Simulation summary

compound, space group, measured, functional, result
zinc blende ZnS, F4̄3m, "shear modulus = 31.5 GPa (sphalerite, 298 K), Young's modulus = 75 GPa (zincblende), C11 = 107.9 GPa (cubic, single crystal, 298 K), C12 = 62.7 GPa (zinc blende), C44 = 45.1 GPa (cubic, single crystal, 298 K, adiabatic), Poisson's ratio = 0.29 (sphalerite, CVD material)", PBEsol+D3(BJ), shear modulus (Hill average) 38.93 GPa; Young's modulus (Hill average) 103.1 GPa; elastic constant C11 129.9 GPa; elastic constant C12 81.93 GPa; elastic constant C44 53.84 GPa; Poisson's ratio (Hill average) 0.325
trigonal Al₂CuNiPt, P3m1, -, SevenNet-0 (machine-learned potential), shear modulus (Hill average) 37.70 GPa; Young's modulus (Hill average) 103.8 GPa; elastic constant C11 194.2 GPa; elastic constant C12 123.4 GPa; elastic constant C13 94.03 GPa; elastic constant C33 247.9 GPa
cubic W₃MoO₁₂, Im3̄m, -, PBE, shear modulus (Hill average) 123.4 GPa; Young's modulus (Hill average) 313.3 GPa; highest zone-centre vibration of the computed cell 991.6 cm⁻¹; Poisson's ratio (Hill average) 0.270; longitudinal speed of sound in a polycrystal 7.925 km/s; transverse speed of sound in a polycrystal 4.449 km/s
CsCl-type CsBr, Pm-3m, "shear modulus = 8.6 GPa, Young's modulus = 22.3 GPa (polycrystal, 300 K, Hill average computed from single-crystal elastic constants), C11 = 31.37 GPa (single crystal, 220 K), C12 = 8.4 GPa (single crystal, 293 K, ultrasonic), C44 = 7.6 GPa (CsCl type, single crystal, 286 K), Poisson's ratio = 0.263 (298 K, adiabatic, Hill average of single-crystal elastic constants, ultrasonic)", PBE+D3(BJ), shear modulus (Hill average) 8.90 GPa; Young's modulus (Hill average) 22.27 GPa; elastic constant C11 29.98 GPa; elastic constant C12 7.44 GPa; elastic constant C44 7.59 GPa; Poisson's ratio (Hill average) 0.252
HfSc3N4, Pm-3m, -, PBE, shear modulus (Hill average) 171.5 GPa; Young's modulus (Hill average) 408.1 GPa; highest zone-centre vibration of the computed cell 524.9 cm⁻¹; energy of mixing from HfN and ScN in the Fm-3m structure -74.01 meV/atom; Poisson's ratio (Hill average) 0.190; longitudinal speed of sound in a polycrystal 8.191 km/s
orthorhombic CuCoGe₂, Pmn2₁, -, PET-OMat-S (machine-learned potential), shear modulus (Hill average) 39.46 GPa; Young's modulus (Hill average) 106.8 GPa
monoclinic Ni₅Ir₂CoSi₈, Pm, -, MACE-MPA-0 (machine-learned potential), shear modulus (Hill average) 72.57 GPa; Young's modulus (Hill average) 190.7 GPa; highest zone-centre vibration of the computed cell 413.1 cm⁻¹; Poisson's ratio (Hill average) 0.314; longitudinal speed of sound in a polycrystal 5.827 km/s; transverse speed of sound in a polycrystal 3.036 km/s
trigonal Li₁₈Si₅Ge₃, P3m1, -, PET-OMat-S (machine-learned potential), shear modulus (Hill average) 28.08 GPa; Young's modulus (Hill average) 67.36 GPa; highest zone-centre vibration of the computed cell 447.6 cm⁻¹; energy of mixing from Li9Ge4 and Li9Si4 in the P63/mmc structure 1.733 meV/atom; Poisson's ratio (Hill average) 0.200; longitudinal speed of sound in a polycrystal 6.059 km/s
trigonal Hg₂SSe, P3m1, -, PET-OMAD-S (machine-learned potential), shear modulus (Hill average) 13.74 GPa; Young's modulus (Hill average) 37.98 GPa; elastic constant C11 71.96 GPa; elastic constant C12 47.31 GPa; elastic constant C13 39.34 GPa; elastic constant C33 85.45 GPa
Al2PAs, Pmn21, -, PET-OMat-S (machine-learned potential), shear modulus (Hill average) 42.71 GPa; Young's modulus (Hill average) 107.5 GPa; highest zone-centre vibration of the computed cell 419.4 cm⁻¹
ScInN2, P4/mmm, -, r2SCAN, shear modulus (Hill average) 126.5 GPa; Young's modulus (Hill average) 313.1 GPa; energy of mixing from InN and ScN in the Fm-3m structure 60.60 meV/atom; Poisson's ratio (Hill average) 0.237; longitudinal speed of sound in a polycrystal 7.556 km/s; transverse speed of sound in a polycrystal 4.435 km/s
zinc-blende SiGe, F-43m, -, SevenNet-l3i5 (machine-learned potential), shear modulus (Hill average) 39.84 GPa; Young's modulus (Hill average) 102.3 GPa; energy of mixing from Si and Ge in the Fd-3m structure 23.45 meV/atom; Poisson's ratio (Hill average) 0.284; longitudinal speed of sound in a polycrystal 5.881 km/s; transverse speed of sound in a polycrystal 3.228 km/s